Computed values

- cesium hexafluorotantalate in Fm-3m, no. 225: DFT-HSE06 computed minimum direct energy gap 8.82 eV
- Cu2MgO4 in P-1: DFT (LDA) computed minimum direct energy gap 0.45 eV
- Th3Ni3As4 in I-43d: DFT-HSE06 computed minimum direct energy gap 1.62 eV
- Rb2PdICl5 in I4mm: DFT-HSE06 computed minimum direct energy gap 1.77 eV
- Na2MoF6 in P-31m, no. 162: r2SCAN+U computed minimum direct energy gap 1.92 eV
- K2TiS3 in Amm2, no. 38: DFT-HSE06 computed minimum direct energy gap 2.31 eV
- Na3Co2AlO6 in C2/m, no. 12: DFT-r2SCAN computed minimum direct energy gap 2.19 eV
- CaCoO(AsO4) in P-1, no. 2, no spin: DFT-r2SCAN computed minimum direct energy gap 0.13 eV
- CsHg2AuI6 in P1, no. 1: DFT-HSE06 computed minimum direct energy gap 2.82 eV
- half-Heusler YPdSb: DFT-HSE06 computed minimum direct energy gap 1.35 eV
- PaXeF9 in P-1, no. 2: r2SCAN+D4 computed minimum direct energy gap 3.71 eV
- Ac2Cu2O5 in P4/mbm, no. 127: DFT-r2SCAN computed minimum direct energy gap 0.60 eV
- Ra3PtI4 in P63/m, no. 176: DFT-HSE06 computed minimum direct energy gap 1.02 eV
- cesium tetrathioantimonate in Cmc21, no. 36: DFT-HSE06 computed minimum direct energy gap 3.50 eV
- DyAl(BO3)2 in C2, no. 5: DFT-HSE06 (remark: 4f levels left out) computed minimum direct energy gap 7.46 eV
- ordered Mg0.5Zn0.5Te in I-42d, no. 122: DFT-HSE06 computed minimum direct energy gap 2.79 eV
- ordered CsBr0.5Cl0.5 in R-3m, no. 166: DFT-HSE06 computed minimum direct energy gap 5.76 eV
- NaBC in P63/mmc: DFT-HSE06 computed minimum direct energy gap 1.97 eV
- Cs2TiBi2 in Ibam, no. 72: DFT-PBE computed minimum direct energy gap 0.23 eV
- Cu2CrO5 in C2/c, no. 15: DFT-r2SCAN computed minimum direct energy gap 0.54 eV
- SrTh2I6 in C2/m, no. 12: DFT-HSE06 computed minimum direct energy gap 0.88 eV
- Ba2AcBiO6 in R-3, no. 148: DFT-HSE06 computed minimum direct energy gap 3.91 eV
- beta-tridymite-type beryllium fluoride: DFT-HSE06 computed minimum direct energy gap 9.92 eV
- Cs2MgMnF6 in Fm-3m, no. 225: r2SCAN+U computed minimum direct energy gap 5.61 eV
- Rb2BeHfO4 in I-4, no. 82: DFT-HSE06 computed minimum direct energy gap 5.23 eV
- Li2Be(CO3)2 in C2: PBE0 computed minimum direct energy gap 8.39 eV, mass per unit volume 2.28 g/cm3, ΔE vs. competing phases 45 meV atom⁻¹
- Pb2GaSbO6 in R3: DFT-HSE06 computed minimum direct energy gap 3.10 eV
- RhTaO4 in Imma: DFT-HSE06 computed minimum direct energy gap 2.19 eV
- TaHS2 in P3m1, no. 156: DFT-PBE computed minimum direct energy gap 1.38 eV
- MgAs2 in I4122, no. 98: DFT-HSE06 computed minimum direct energy gap 1.50 eV
- thallium metaborate in R32, no. 155: DFT-HSE06 computed minimum direct energy gap 1.82 eV
- Ca2Be3SiAs2 in P63/mmc: DFT-HSE06 computed minimum direct energy gap 1.31 eV